DFT results

1. KLiThTe3 (Cmcm): r2SCAN+rVV10 energy separation between the two highest valence bands 0.00 eV
2. Y4Al2O9 (P21/c): r2SCAN shear modulus μ 73.6 GPa, modulus of elasticity 186 GPa, ν 0.26, density ρ 4.55 g/cc, bulk modulus of elasticity 129 GPa, universal anisotropy index (5G_V/GR + KV/KR − 6) 0.05; vs observed: density = 4.497 g/cm³ (ceramic, 99.5% dense, spark plasma sintered at 1800 C, Archimedes)